Computed values

r2SCAN predicts that KPt2Se3 in R-3m has a compression modulus of 31 GPa.

r2SCAN predicts that Ni2TiAl in Fm-3m has a compression modulus of 181 GPa.

r²SCAN+rVV10 gives tetragonal In2TeSe2 in I41md, no. 109 a compression modulus of 18 GPa.

r2SCAN gives rhombohedral GdAl2C in R-3m, no. 166 a compression modulus of 86 GPa.

r2SCAN predicts that ZrB in Cmcm has a compression modulus of 175 GPa.

r2SCAN predicts that Th2SnN2Br in P4/nmm (no spin) has a compression modulus of 46 GPa.

r2SCAN predicts that Zr2CuGa8 in P4/mmm has a compression modulus of 101 GPa.

r2SCAN predicts that cubic TiTc2Ga in Fm-3m, no. 225 has a compression modulus of 216 GPa.

r2SCAN predicts that inverse perovskite La3SnN has a compression modulus of 75 GPa.

r2SCAN gives orthorhombic Sc2Pt3Ge2 in Pbam, no. 55 a compression modulus of 165 GPa.

PBE gives TaPt2 in I4/mmm (no spin) a compression modulus of 250 GPa.

r2SCAN predicts that Au3Ti4N3 in R-3m has a compression modulus of 199 GPa.

r²SCAN+rVV10 gives orthorhombic K2NaAlAs2 in Ibam, no. 72 a compression modulus of 27 GPa.

r²SCAN+rVV10 gives orthorhombic TlLu2CuS4 in Cmcm, no. 63 a compression modulus of 67 GPa.

r2SCAN predicts that LiTiO2 in I41/amd has a compression modulus of 174 GPa.

PBE gives Ti5SnBS3 in P63mc a compression modulus of 131 GPa.

r²SCAN+rVV10 predicts that BaSrAuBi in F-43m has a compression modulus of 38 GPa.

PBE gives hexagonal LaIrIn in P-62m, no. 189 a compression modulus of 95 GPa.

r2SCAN predicts that hexagonal Hf2HgSe in P-6m2, no. 187 has a compression modulus of 115 GPa.

r²SCAN+rVV10 gives hexagonal Tl3BO3 in P63/m, no. 176 a compression modulus of 30 GPa.

r2SCAN gives orthorhombic ScHfOs2Ir6 in Amm2, no. 38 (without spin polarization) a compression modulus of 299 GPa.

r2SCAN predicts that tetragonal GdB2C2 in P4/mbm, no. 127 has a compression modulus of 181 GPa.

r2SCAN gives rhombohedral K3B6O10Cl in R3m, no. 160 a compression modulus of 57 GPa.

r2SCAN gives La7Se8 in Fm-3m a compression modulus of 60 GPa.